Simulation summary

Crystal; Case; Method; Remark; Specific resistance added to the clean boundary's [fΩ m²]; Specific resistance [fΩ m²]; Mean electron reflection probability [%]; Landauer conductance per area [×10¹⁵ S/m²]
S at the (20-21)[1-210] symmetric tilt grain boundary in hcp Ru; substituting for Ru, 1.39 solute atoms per nm²; r²SCAN + Landauer transport; "this method missed its lab check on pure metals' clean boundaries; may not be converged"; 0.061; 0.527; 44.2; 0.8385
Ru at the Σ3 [1-10] symmetric tilt grain boundary with (111) boundary plane in bcc W; substituting for W, 5.75 solute atoms per nm²; PBEsol with spin–orbit coupling + Landauer transport; "the same calculation in r2SCAN missed its lab check on pure metals' clean boundaries; may not be converged"; 0.84; 2.29; 64.5; 0.2822